Calculated properties

C10H4N2S2 (P-1), at 4 GPa
functional: HSE06+D3(BJ)
theoretical smallest direct gap: 2.574 eV
hole mass (harmonic mean over directions): 1.169 m_e

NiPt7Sn (Imm2)
functional: MACE-MPA-0 (machine-learned potential)
volume: 16 Å³ per atom